Fe₂Pt₂NiPd (P1)
functional: PBEsol
remark: doubtful: it includes the strain energy of another functional's geometry
energy of mixing from FePtNi and FePtPd in the Cm structure: 11.77 meV/atom